r2SCAN+D3(BJ) run on ordered W₀.₅Mo₀.₅S₂ in No. 164, neutral vacant W site, 48-atom cell, chemical potentials of the pure elements finished: formation energy E_f = 6.64 eV
SevenNet-l3i5 (machine-learned potential) run on SrNi2As2 in I4/mmm, neutral As vacancy, under +1.2% of biaxial strain in the (001) plane (on the ordered crystal's own axes), 25-atom cell, from the pure elements finished: formation energy E_f = 1.48 eV